First-principles data

RPBE gives Al3Ta in No. 139 (D0_22, (001)[010] shear superposed on 4 GPa hydrostatic pressure, other stresses relaxed, stress and strain counted from the hydrostatically loaded cell) (remark: not checked against measurements; in r2SCAN an instability sets in before the peak) a theoretical shear strength at the first true-stress peak of 18.1 GPa and an engineering shear strain γm corresponding to the stress maximum of 28 %.
PBEsol predicts that an ordered substitutional alloy with In occupying 1/4 of the Ga sites in GaN in No. 186 (wurtzite phase, neutral P3m1 Ga3InN4 cell with complete (0001) layers of In, sheared on the (10-10) plane in the [-12-10] direction, remaining stresses relaxed to zero) (remark: not checked against measurements; earlier instabilities weren't tested) has a theoretical shear strength at the first true-stress peak of 14.9 GPa, an engineering shear strain γm corresponding to the stress maximum of 26.4 % and a change in ideal shear strength relative to the pure host of -22.1 %.